[HSE] Hf₂TiPt₂Ni₂As₄ [Pm, no. 6], Pd on the Ni site (Pd_Ni) (9-fold site), 1 in 6: D(E) averaged from about 0.4 eV below to about 0.4 eV above E_F = 0.192 states/eV per atom
[GGA-PBEsol] RuAg₆Pd₂ [Immm, no. 71]: D(E) averaged from about 0.4 eV below to about 0.4 eV above E_F = 0.708 states/eV per atom, degree of spin polarisation around E_F = -41.69 %, largest local magnetic moment (spin contribution) = 1.466 μ_B
[HSE] Zr3In2Al [P4/mmm], Zn substituting for Al, 1 in 4: D(E) averaged from about 0.4 eV below to about 0.4 eV above E_F = 0.511 states/eV per atom
[GGA-PBEsol] SrMg₂Rh [R3m, no. 160], neutral Rh-site vacancy (V_Rh), 32-atom cell: D(E) averaged from about 0.4 eV below to about 0.4 eV above E_F = 0.536 states/eV per atom
[r²SCAN+SOC] AgCu2Al4 [R-3m], neutral Ag vacancy, 28-atom cell: D(E) averaged from about 0.4 eV below to about 0.4 eV above E_F = 0.273 states/eV per atom
[r²SCAN+SOC] Hf₂PdZnGe₂ [Pmc2₁, no. 26]: D(E) averaged from about 0.4 eV below to about 0.4 eV above E_F = 0.490 states/eV per atom
[DFT-LDA] niobium nitride [P6̄2m, no. 189]: D(E) averaged from about 0.4 eV below to about 0.4 eV above E_F = 0.171 states/eV per atom
[r²SCAN] NbW₂S₅Te [Cm, no. 8], As on the S site (As_S) (site 2 of 5), 6.67% As: D(E) averaged from about 0.4 eV below to about 0.4 eV above E_F = 0.434 states/eV per atom
[r²SCAN+SOC] HfTaPt₂Si₂ [Pmn2₁, no. 31]: D(E) averaged from about 0.4 eV below to about 0.4 eV above E_F = 0.431 states/eV per atom, E_mix (ref. HfPtSi and TaPtSi, both Pnma) = 9.587 meV atom⁻¹
[r²SCAN+rVV10] Zr₄C₂SiSn [P6̄m2, no. 187], neutral Si antisite on the C site (Si_C), 32-atom cell: D(E) averaged from about 0.4 eV below to about 0.4 eV above E_F = 0.358 states/eV per atom
[HSE] Sc₆Si₂Te₃Se [P1̄, no. 2], neutral Te-site vacancy (V_Te) (site 1 of 2), 36-atom cell: D(E) averaged from about 0.4 eV below to about 0.4 eV above E_F = 0.321 states/eV per atom
[HISS] CuAl2-type Ta₂Ni, Ti on the Ni site (Ti_Ni), 1 in 8: D(E) averaged from about 0.4 eV below to about 0.4 eV above E_F = 0.644 states/eV per atom
[r²SCAN] HfPt₈ [I4/mmm, no. 139]: D(E) averaged from about 0.4 eV below to about 0.4 eV above E_F = 0.819 states/eV per atom
[HSE] Ti4Zr2C5 [R-3m]: D(E) averaged from about 0.4 eV below to about 0.4 eV above E_F = 0.381 states/eV per atom
[vdW-DF-cx] ZrCu₅Al₇ [C2, no. 5], neutral Cu antisite on the Al site (Cu_Al) (next to 6 Al and 4 Cu), 26-atom cell: D(E) averaged from about 0.4 eV below to about 0.4 eV above E_F = 0.268 states/eV per atom
[DFT-LDA] SrCaPt₈B₂ [P6/mmm, no. 191]: D(E) averaged from about 0.4 eV below to about 0.4 eV above E_F = 0.505 states/eV per atom
[DFT-LDA] NiCuSn2 [Pmma], Li substituting for Ni, 1 in 8: D(E) averaged from about 0.4 eV below to about 0.4 eV above E_F = 0.475 states/eV per atom
[r²SCAN+SOC] La₃NiIn₅ [P31m, no. 157]: D(E) averaged from about 0.4 eV below to about 0.4 eV above E_F = 0.500 states/eV per atom
[r²SCAN+D3(BJ)] TiSe2 [P63/mmc]: D(E) averaged from about 0.4 eV below to about 0.4 eV above E_F = 0.436 states/eV per atom
[r²SCAN-L] nickel carbide [R3̄c, no. 167]: D(E) averaged from about 0.4 eV below to about 0.4 eV above E_F = 0.636 states/eV per atom
[GGA-PBEsol] Pd₂AuSn [P4/mmm, no. 123]: D(E) averaged from about 0.4 eV below to about 0.4 eV above E_F = 0.497 states/eV per atom
[HSE12s+SOC] Sc₂CS [P6₃/mmc, no. 194], As on the S site (As_S), 1 in 8: D(E) averaged from about 0.4 eV below to about 0.4 eV above E_F = 0.103 states/eV per atom
[r²SCAN+SOC] ScRh₂PtB [P2/m, no. 10], Ag on the Pt site (Ag_Pt), 1 in 6: D(E) averaged from about 0.4 eV below to about 0.4 eV above E_F = 0.287 states/eV per atom
[r²SCAN] Sc₈As₃SeS₄ [R3̄m, no. 166], I on the S site (I_S) (site 1 of 2), 1 in 8: D(E) averaged from about 0.4 eV below to about 0.4 eV above E_F = 0.464 states/eV per atom